Simulation summary

low-density a-InGaZnO₄ (ρ = 4.75 g/cm³), Ga atom (neighbours O at 1.83, 1.83, 1.84 and 1.86 Å; nearest metal In at 2.98 Å; 3.48 Å from the defect) at interstitial H (charge 0; as H on metal; nearest metals Zn at 1.6 Å, Ga at 3.5 Å, Ga at 4.1 Å, Ga at 4.2 Å and In at 4.4 Å) by r²SCAN (remark: a learned potential made the glass; this method's Ga and In couplings were 30 to 70% too small in two measured radicals; the isotropic part lacks core polarization; this form is never the stable one in HSE06) -> ⁶⁹Ga isotropic HFC constant -35.9 MHz, gallium-69 principal hyperfine value of least magnitude -33.5 MHz, intermediate-magnitude ⁶⁹Ga A-tensor principal component -36.3 MHz, ⁶⁹Ga hyperfine coupling Azz (largest-magnitude principal value) -37.7 MHz
a-GaZnO (Ga:Zn = 5:1), Ga atom (neighbours O at 1.86, 1.91 and 1.91 Å; H at 1.95 Å; nearest metal Ga at 2.96 Å; 1.69 Å from the defect) with the most spin in its sphere at an O vacancy holding one H (charge 0; as H on metal; the missing O was bonded to 3 Ga; nearest metals Ga at 1.7 Å, Ga at 2.2 Å, Ga at 2.3 Å, Zn at 3.2 Å and Ga at 3.5 Å) by LAK on r²SCAN geometries (remark: not checked against measurements; a learned potential made the glass; the isotropic part lacks core polarization; this form is never the stable one in HSE06) -> ⁶⁹Ga isotropic HFC constant 2801 MHz, gallium-69 principal hyperfine value of least magnitude 2736 MHz, intermediate-magnitude ⁶⁹Ga A-tensor principal component 2739 MHz, ⁶⁹Ga hyperfine coupling Azz (largest-magnitude principal value) 2927 MHz
amorphous oxide with a metal composition of In:Ga:Zn = 2:3:1, Ga atom (neighbours O at 1.81, 1.86, 1.86 and 1.88 Å; nearest metal In at 3.02 Å; 4.84 Å from the defect) at an O vacancy holding two H (charge +1; as H2; the missing O was bonded to 1 In, 2 Ga and 1 Zn; nearest metals Ga at 2.1 Å, Ga at 2.3 Å, In at 2.4 Å, Zn at 2.8 Å and Ga at 3.4 Å) by LAK on r²SCAN geometries (remark: not checked against measurements; a learned potential made the glass; the isotropic part lacks core polarization; this form is never the stable one in HSE06) -> ⁶⁹Ga isotropic HFC constant 89.0 MHz, gallium-69 principal hyperfine value of least magnitude 85.0 MHz, intermediate-magnitude ⁶⁹Ga A-tensor principal component 85.0 MHz, ⁶⁹Ga hyperfine coupling Azz (largest-magnitude principal value) 98.0 MHz
Ga₂O₃ in the amorphous state, Ga atom (neighbours O at 1.84, 1.90 and 1.94 Å; H at 1.69 Å; nearest metal Ga at 2.82 Å; 1.66 Å from the defect) at an O vacancy holding one H (charge 0; as H on metal; the missing O was bonded to 3 Ga; nearest metals Ga at 1.7 Å, Ga at 2.0 Å, Ga at 2.2 Å, Ga at 3.0 Å and Ga at 3.4 Å) by HSE06 on r²SCAN geometries (remark: not checked against measurements; a learned potential made the glass; this method's Ga and In couplings were 30 to 70% too small in two measured radicals; the isotropic part lacks core polarization; this form is never the stable one in HSE06) -> ⁶⁹Ga isotropic HFC constant 851 MHz, gallium-69 principal hyperfine value of least magnitude 806 MHz, intermediate-magnitude ⁶⁹Ga A-tensor principal component 819 MHz, ⁶⁹Ga hyperfine coupling Azz (largest-magnitude principal value) 928 MHz
a-InGaO (In:Ga = 1:5), Ga atom (neighbours O at 1.78, 1.81 and 1.81 Å; H at 1.88 Å; nearest metal In at 3.06 Å; 1.88 Å from the defect) at an O vacancy holding two H (charge +1; as H2; the missing O was bonded to 1 In and 2 Ga; nearest metals Ga at 1.9 Å, Ga at 2.2 Å, In at 2.4 Å, Ga at 3.3 Å and Ga at 3.6 Å) by HSE06 on r²SCAN geometries (remark: not checked against measurements; a learned potential made the glass; this method's Ga and In couplings were 30 to 70% too small in two measured radicals; the isotropic part lacks core polarization; this form is never the stable one in HSE06) -> ⁶⁹Ga isotropic HFC constant 205 MHz, gallium-69 principal hyperfine value of least magnitude 179 MHz, intermediate-magnitude ⁶⁹Ga A-tensor principal component 185 MHz, ⁶⁹Ga hyperfine coupling Azz (largest-magnitude principal value) 250 MHz
amorphous oxide with a metal composition of In:Ga:Zn = 1:4:1, Ga atom (neighbours O at 1.82, 1.83 and 1.91 Å; nearest metal Ga at 3.07 Å; 1.82 Å from the defect) with the most spin in its sphere at an O vacancy (charge +1; the missing O was bonded to 1 Ga and 2 Zn; nearest metals Ga at 1.8 Å, Zn at 2.0 Å, Zn at 2.3 Å, Ga at 3.2 Å and Ga at 3.5 Å) by LAK on r²SCAN geometries (remark: not checked against measurements; a learned potential made the glass; the isotropic part lacks core polarization; this form is never the stable one in HSE06) -> ⁶⁹Ga isotropic HFC constant 1949 MHz, gallium-69 principal hyperfine value of least magnitude 1882 MHz, intermediate-magnitude ⁶⁹Ga A-tensor principal component 1883 MHz, ⁶⁹Ga hyperfine coupling Azz (largest-magnitude principal value) 2083 MHz
a-GaZnO (Ga:Zn = 2:1), Ga atom (neighbours O at 1.86, 1.88 and 1.91 Å; nearest metal Zn at 2.81 Å; 1.92 Å from the defect) with the most spin in its sphere at an O vacancy (charge +1; the missing O was bonded to 2 Ga and 1 Zn; nearest metals Ga at 1.9 Å, Zn at 2.3 Å, Ga at 2.4 Å, Ga at 2.9 Å and Ga at 3.3 Å) by HSE06 on r²SCAN geometries (remark: not checked against measurements; a learned potential made the glass; this method's Ga and In couplings were 30 to 70% too small in two measured radicals; the isotropic part lacks core polarization; this form is never the stable one in HSE06) -> ⁶⁹Ga isotropic HFC constant 2638 MHz, gallium-69 principal hyperfine value of least magnitude 2563 MHz, intermediate-magnitude ⁶⁹Ga A-tensor principal component 2565 MHz, ⁶⁹Ga hyperfine coupling Azz (largest-magnitude principal value) 2784 MHz
a-InGaO (In:Ga = 1:2), Ga atom (neighbours O at 1.79, 1.83 and 1.88 Å; nearest metal Ga at 2.85 Å; 1.74 Å from the defect) at an O vacancy (charge +1; the missing O was bonded to 2 Ga; nearest metals Ga at 1.7 Å, Ga at 1.9 Å, Ga at 2.6 Å, In at 3.3 Å and In at 3.6 Å) by r²SCAN (remark: not checked against measurements; a learned potential made the glass; this method's Ga and In couplings were 30 to 70% too small in two measured radicals; the isotropic part lacks core polarization; this form is never the stable one in HSE06) -> ⁶⁹Ga isotropic HFC constant 668 MHz, gallium-69 principal hyperfine value of least magnitude 612 MHz, intermediate-magnitude ⁶⁹Ga A-tensor principal component 619 MHz, ⁶⁹Ga hyperfine coupling Azz (largest-magnitude principal value) 772 MHz
a-GaZnO (Ga:Zn = 1:1), Ga atom (neighbours O at 1.85, 1.87 and 1.90 Å; nearest metal Zn at 2.98 Å; 1.88 Å from the defect) with the most spin in its sphere at an O vacancy (charge +1; the missing O was bonded to 3 Ga; nearest metals Ga at 1.9 Å, Ga at 2.3 Å, Zn at 2.8 Å, Ga at 3.0 Å and Zn at 3.4 Å) by HSE06 on r²SCAN geometries (remark: not checked against measurements; a learned potential made the glass; this method's Ga and In couplings were 30 to 70% too small in two measured radicals; the isotropic part lacks core polarization; this form is never the stable one in HSE06) -> ⁶⁹Ga isotropic HFC constant 2891 MHz, gallium-69 principal hyperfine value of least magnitude 2814 MHz, intermediate-magnitude ⁶⁹Ga A-tensor principal component 2815 MHz, ⁶⁹Ga hyperfine coupling Azz (largest-magnitude principal value) 3044 MHz
amorphous oxide with a metal composition of In:Ga:Zn = 1:3:2, Ga atom (neighbours O at 1.82, 1.83 and 1.86 Å; nearest metal Ga at 3.03 Å; 1.84 Å from the defect) with the most spin in its sphere at an O vacancy (charge +1; the missing O was bonded to 3 Ga; nearest metals Ga at 1.7 Å, Ga at 1.8 Å, Ga at 1.9 Å, Zn at 3.5 Å and Zn at 3.5 Å) by r²SCAN (remark: not checked against measurements; a learned potential made the glass; this method's Ga and In couplings were 30 to 70% too small in two measured radicals; the isotropic part lacks core polarization; this form is never the stable one in HSE06) -> ⁶⁹Ga isotropic HFC constant 1027 MHz, gallium-69 principal hyperfine value of least magnitude 967 MHz, intermediate-magnitude ⁶⁹Ga A-tensor principal component 969 MHz, ⁶⁹Ga hyperfine coupling Azz (largest-magnitude principal value) 1145 MHz
amorphous In-Ga-Zn oxide (In:Ga:Zn = 1:2:1), Ga atom (neighbours O at 1.80, 1.85 and 1.86 Å; nearest metal Zn at 2.81 Å; 1.59 Å from the defect) with the most spin in its sphere at an O vacancy holding one H (charge 0; as H on metal; the missing O was bonded to 2 Ga and 1 Zn; nearest metals Ga at 1.6 Å, Zn at 2.1 Å, Ga at 2.3 Å, Ga at 3.1 Å and Zn at 3.1 Å) by r²SCAN (remark: not checked against measurements; a learned potential made the glass; this method's Ga and In couplings were 30 to 70% too small in two measured radicals; the isotropic part lacks core polarization; this form is never the stable one in HSE06) -> ⁶⁹Ga isotropic HFC constant 1445 MHz, gallium-69 principal hyperfine value of least magnitude 1372 MHz, intermediate-magnitude ⁶⁹Ga A-tensor principal component 1375 MHz, ⁶⁹Ga hyperfine coupling Azz (largest-magnitude principal value) 1588 MHz